Formula & Symmetry & Case & Method & Remark & Smallest eigenvalue of the on-site force-constant matrix of Cu [eV/Å²] & Intermediate principal on-site spring constant k_mid of copper [eV/Å²] & on-site IFC of Cu (stiffest axis) [eV/Å²] \\
\hline
C & Fd-3m & Cu on C's site, charge -1, 2 unpaired electrons & r2SCAN & rough, as its spin state depends on the k-points & 28.8 & 30.0 & 42.5 \\